Q: What does DFT-r2SCAN give for Ir<sub>3</sub>Au (R-3m)?
A: The square root of the Fermi-surface average of v_F² is 5.97 10⁵ m/s.

Q: What does r²SCAN, harmonic give for NaCl-type PmN?
A: The lowest zone-centre optical mode frequency calculated with r2SCAN (negative if imaginary) is -93 1/cm, the r2SCAN maximum zone-center phonon frequency without the nonanalytic correction is -93 1/cm, the softest cell-doubling zone-boundary phonon in r2SCAN (imaginary frequencies given as negative) is 95 1/cm, the r2SCAN imaginary soft-mode frequency (most negative value, 0 if none) is -93 1/cm and the ω<sub>max</sub> (r2SCAN) is 551 1/cm.

Q: What does Boltzmann equation in r²SCAN give for monoclinic SrNb<sub>2</sub>O<sub>6</sub>?
A: The proportion of κ<sub>L</sub> due to wave-like phonon tunnelling at room temperature (Boltzmann equation, r2SCAN) is 14.51 %, the highest-to-lowest directional ratio of lattice thermal conductivity κ<sub>l</sub> at room temperature obtained by solving the BTE with r2SCAN force constants is 1.43, the lowest principal lattice thermal conductivity at room temperature from the phonon Boltzmann equation with r2SCAN force constants is 3.55 W/m·K, the mean relative spectral width of the phonon modes at room temperature from Boltzmann transport theory at the r²SCAN level is 2.22 %, the r2SCAN BTE lattice thermal conductivity at room temperature, averaged over x, y and z is 4.07 W/m·K and the direction-averaged κ<sub>L</sub> (r2SCAN, 300 K, 20 nm grains) is 2.27 W/m·K.

Q: What does DFT-r2SCAN give for the (110) surface of Y2Pt2O7 (Fd-3m)?
A: The surface energy σ is 2.32 J m-2.